formula	system	theory	remark	b(¹⁸⁹Os) (with A∥ = a + 2b) [MHz]
antiferrodistortive SrTiO3	Os at the Ti position (Os_Ti), charge 0, spin 1, about C1 symmetry, nucleus: Os with 6 O at 1.93 to 2.00 Å, part of the defect and with the most spin	PBEsol on HSE06 geometries	transition-metal guests' couplings missed their lab check; some of the distortion may be the host's own; the orbital term is left out, and may be large; the isotropic part lacks core polarization	31.5
GaN	Os at the Ga position (Os_Ga), charge +3, spin 1, about C3v symmetry, nucleus: Os with 4 N at 1.86 to 1.88 Å, part of the defect and with the most spin	PBEsol on HSE06 geometries	transition-metal guests' couplings missed their lab check; the orbital term is left out, and may be large; the isotropic part lacks core polarization	5.13